Simulation summary

monoclinic EuI2 / PBE / magnetic moment per atom: 2.33 μ_B/atom